crystal & space group & system & functional & remark & result \\
\hline
trigonal yttrium oxyfluoride & - & Sc on the Y site, in the growth that favours it most, with chemical potentials relative to the elements of -0.01 eV for Sc and -0.27 eV for Y & r2SCAN with HSE06 band edges & not checked against measurements & formation energy in the 0 charge state with the Fermi level at the valence band maximum 0.54 eV; formation energy in the -1 charge state with the Fermi level at the valence band maximum 6.64 eV; formation energy in the -2 charge state with the Fermi level at the valence band maximum 12.84 eV; defect formation energy with E$_F$ halfway between the VBM and CBM 0.54 eV \\
Ta (tantalum metal) & P4$_2$/mnm & interstitial H diffusion & PBEsol on rescaled r2SCAN geometries & the same calculation in r2SCAN missed its lab check on activation energies & migration barrier for 3D diffusion without ZPE correction 0.55 eV; migration energy E$_m$ for three-dimensional diffusion including r2SCAN ZPE 0.55 eV \\